DFT results

PBEsol ΔSCF on r2SCAN+rVV10 geometries run on GaN(0001) with OH (θ = 3/4) and H2O (θ = 1/4) coadsorbed on separate top-layer Ga atoms, Si atom (in C3H9Si; bonded to 3 C, and to O of the surface) of the adsorbed product of the step O-H* + SiMe3(NMe2) → O-SiMe3* + HNMe2, adsorbed at an areal density of 0.95/nm² (remark: not checked against measurements; the slab has an unscreened polarization field; the surface is metastable, as it has a lower form; the product may have lower forms) finished: Si 2p3/2 core-level shift relative to Si bonded to N and 3 C in gas-phase SiMe3(NMe2) = -0.63 eV